DFT results

Mg2Si2Sb3P [C2, monoclinic] by r2SCANh -> εs 12